Computed values

Calculations on HfGeO4 (P-4m2) (on the lattice of HfTiO4) with revPBE yield a theoretical Eg of 0.93 eV.

With optB88-vdW, we obtain for Hf3Al3C5 (P63/mmc) a theoretical Eg of 0.00 eV.

Calculations on a sheet of TiHf3Se8 (-0.5% uniaxial strain in its plane, at right angles to a shortest lattice vector) with DFT-HSE06 yield a theoretical Eg of 0.90 eV.

With DFT-PBE, we obtain for HfBa3F10 (Pmmm) a theoretical Eg of 5.20 eV.